Calculated properties

| formula | case | functional | remark | lower end of the band's harmonic frequency range [1/cm] | harmonic wavenumber of the highest mode in the band [1/cm] |
|---|---|---|---|---|---|
| α-cristobalite SiO₂(101) surface with 4.9 single silanol groups per nm² | band of the Si-O stretch of OH bonded to Si (mixed with the bend of OH bonded to Si; motion of the slab's own bonds; the lower in wavenumber of 2 such; 3 modes per cell) at the reacting site before the step O-SiMe3* + [AlMe2(OiPr)]2 → O-Al2Me3(OiPr)2* + SiMe4 (earlier: SiMe3(NMe2) binds at O-H and loses NMe2 as HNMe2), 1.6 nm² cell | r²SCAN+rVV10 | such values missed their lab check in r2SCAN+rVV10 | 893 | 912 |